[r²SCAN] VNi4Pd3 in I4/mmm: imaginary part of the interband dielectric function at 0.5 eV = 132, imaginary part of the interband dielectric function at 0.75 eV = 109, imaginary part of the interband dielectric function at 1 eV = 82, imaginary part of the interband dielectric function at 1.25 eV = 61, imaginary part of the interband dielectric function at 1.5 eV = 46, imaginary part of the interband dielectric function at 2 eV = 29
[r²SCAN] Rh3SnB in P4/mbm: imaginary part of the interband dielectric function at 3 eV = 11, imaginary part of the interband dielectric function at 5 eV = 11
[r²SCAN] Ta8Nb in I4/mmm: imaginary part of the interband dielectric function at 3 eV = 15, imaginary part of the interband dielectric function at 5 eV = 16
[r²SCAN] WRh2Zn2 in Cmmm: imaginary part of the interband dielectric function at 0.5 eV = 45, imaginary part of the interband dielectric function at 0.75 eV = 30, imaginary part of the interband dielectric function at 1 eV = 34, imaginary part of the interband dielectric function at 1.25 eV = 33, imaginary part of the interband dielectric function at 1.5 eV = 36, imaginary part of the interband dielectric function at 2 eV = 31
[r²SCAN] HfNb2Mn in Immm: imaginary part of the interband dielectric function at 0.5 eV = 88, imaginary part of the interband dielectric function at 0.75 eV = 53, imaginary part of the interband dielectric function at 1 eV = 33, imaginary part of the interband dielectric function at 1.25 eV = 34, imaginary part of the interband dielectric function at 1.5 eV = 30, imaginary part of the interband dielectric function at 2 eV = 32
[r²SCAN] Ni5Ir4Si4 in I4/m: imaginary part of the interband dielectric function at 3 eV = 13, imaginary part of the interband dielectric function at 5 eV = 8.3
[r²SCAN] MgIr2B2 in Fddd: imaginary part of the interband dielectric function at 0.5 eV = 76, imaginary part of the interband dielectric function at 0.75 eV = 17, imaginary part of the interband dielectric function at 1 eV = 8.0, imaginary part of the interband dielectric function at 1.25 eV = 8.8, imaginary part of the interband dielectric function at 1.5 eV = 14, imaginary part of the interband dielectric function at 2 eV = 17
[r²SCAN] Pd2Ag2Al in I4/mmm: imaginary part of the interband dielectric function at 0.5 eV = 40, imaginary part of the interband dielectric function at 0.75 eV = 48, imaginary part of the interband dielectric function at 1 eV = 39, imaginary part of the interband dielectric function at 1.25 eV = 21, imaginary part of the interband dielectric function at 1.5 eV = 9.2, imaginary part of the interband dielectric function at 2 eV = 10
[r²SCAN] Cu7Cd4As in Pnnm: imaginary part of the interband dielectric function at 0.5 eV = 98, imaginary part of the interband dielectric function at 0.75 eV = 61, imaginary part of the interband dielectric function at 1 eV = 48, imaginary part of the interband dielectric function at 1.25 eV = 43, imaginary part of the interband dielectric function at 1.5 eV = 34, imaginary part of the interband dielectric function at 2 eV = 21
[r²SCAN] Ti4AuInN2 in P-6m2: imaginary part of the interband dielectric function at 0.5 eV = 42, imaginary part of the interband dielectric function at 0.75 eV = 56, imaginary part of the interband dielectric function at 1 eV = 37, imaginary part of the interband dielectric function at 1.25 eV = 30, imaginary part of the interband dielectric function at 1.5 eV = 32, imaginary part of the interband dielectric function at 2 eV = 20
[r²SCAN] CaMg2Ga6 in Immm: imaginary part of the interband dielectric function at 3 eV = 22, imaginary part of the interband dielectric function at 5 eV = 4.7
[r²SCAN] SrY4In5 in P4/mmm: imaginary part of the interband dielectric function at 3 eV = 10, imaginary part of the interband dielectric function at 5 eV = 5.0
[r²SCAN] Y4Mg3Pt2 in P2/m: imaginary part of the interband dielectric function at 3 eV = 9.2, imaginary part of the interband dielectric function at 5 eV = 6.1
[r²SCAN] Ca3IrGa3 in C2/m: imaginary part of the interband dielectric function at 0.5 eV = 46, imaginary part of the interband dielectric function at 0.75 eV = 30, imaginary part of the interband dielectric function at 1 eV = 21, imaginary part of the interband dielectric function at 1.25 eV = 21, imaginary part of the interband dielectric function at 1.5 eV = 21, imaginary part of the interband dielectric function at 2 eV = 14
[r2SCAN+rVV10] SrSb3 in C2/m: imaginary part of the interband dielectric function at 3 eV = 19, imaginary part of the interband dielectric function at 5 eV = 8.5
[r²SCAN] Rh4GaSi3 in R3: imaginary part of the interband dielectric function at 3 eV = 17, imaginary part of the interband dielectric function at 5 eV = 11
[r²SCAN] EuFeOSe in P4/nmm: imaginary part of the interband dielectric function at 0.5 eV = 7.9, imaginary part of the interband dielectric function at 0.75 eV = 7.7, imaginary part of the interband dielectric function at 1 eV = 3.6, imaginary part of the interband dielectric function at 1.25 eV = 3.1, imaginary part of the interband dielectric function at 1.5 eV = 2.3, imaginary part of the interband dielectric function at 2 eV = 8.3
[r²SCAN] LaSc2Pd in P4/mmm: imaginary part of the interband dielectric function at 0.5 eV = 74, imaginary part of the interband dielectric function at 0.75 eV = 66, imaginary part of the interband dielectric function at 1 eV = 40, imaginary part of the interband dielectric function at 1.25 eV = 31, imaginary part of the interband dielectric function at 1.5 eV = 25, imaginary part of the interband dielectric function at 2 eV = 20
[r²SCAN] Bi2Ta3S6 in P63/mcm: imaginary part of the interband dielectric function at 0.5 eV = 8.2, imaginary part of the interband dielectric function at 0.75 eV = 5.6, imaginary part of the interband dielectric function at 1 eV = 5.4, imaginary part of the interband dielectric function at 1.25 eV = 10, imaginary part of the interband dielectric function at 1.5 eV = 11, imaginary part of the interband dielectric function at 2 eV = 9.8
[r²SCAN] Ca2Cu3ZnAs4 in P-4m2: imaginary part of the interband dielectric function at 3 eV = 16, imaginary part of the interband dielectric function at 5 eV = 8.6
[r²SCAN] V6InSi in Pm-3: imaginary part of the interband dielectric function at 0.5 eV = 95, imaginary part of the interband dielectric function at 0.75 eV = 63, imaginary part of the interband dielectric function at 1 eV = 48, imaginary part of the interband dielectric function at 1.25 eV = 39, imaginary part of the interband dielectric function at 1.5 eV = 31, imaginary part of the interband dielectric function at 2 eV = 27
[r²SCAN] Y6Pd2Al in Immm: imaginary part of the interband dielectric function at 0.5 eV = 62, imaginary part of the interband dielectric function at 0.75 eV = 51, imaginary part of the interband dielectric function at 1 eV = 37, imaginary part of the interband dielectric function at 1.25 eV = 30, imaginary part of the interband dielectric function at 1.5 eV = 25, imaginary part of the interband dielectric function at 2 eV = 16
[r²SCAN] ZrTi4Cu in P4/mmm: imaginary part of the interband dielectric function at 0.5 eV = 85, imaginary part of the interband dielectric function at 0.75 eV = 57, imaginary part of the interband dielectric function at 1 eV = 50, imaginary part of the interband dielectric function at 1.25 eV = 40, imaginary part of the interband dielectric function at 1.5 eV = 34, imaginary part of the interband dielectric function at 2 eV = 23
[r²SCAN] Y3Ga2Si2 in C2/m: imaginary part of the interband dielectric function at 0.5 eV = 43, imaginary part of the interband dielectric function at 0.75 eV = 25, imaginary part of the interband dielectric function at 1 eV = 19, imaginary part of the interband dielectric function at 1.25 eV = 15, imaginary part of the interband dielectric function at 1.5 eV = 12, imaginary part of the interband dielectric function at 2 eV = 16